Calculated properties

We ran PBE on SiGe (C2/c) (remark: doubtful: it includes the strain energy of another functional's geometry) and found that its energy relative to the Pmma order is -3.831 meV/atom.